Calculated properties

Within RPBE, WC (tungsten carbide) (space group P-6m2, hexagonal) (isostructural with WC, stretched biaxially to equal strains in the (11-20) plane, thickness free to change) (remark: not checked against measurements; in r2SCAN an instability sets in before the peak) is found to have an ideal biaxial tensile strength σ_id (first peak in true stress) of 62.3 GPa and a nominal equibiaxial strain at the stress maximum of 14 %.